Simulation summary

According to r2SCAN meta-GGA, Re6RhB in P-6m2 has a bulk modulus B of 371 GPa.
At the HSE06 hybrid DFT level, B2Na4O5 in C2/c, #15 shows a calculated direct gap Eg^dir of 5.70 eV.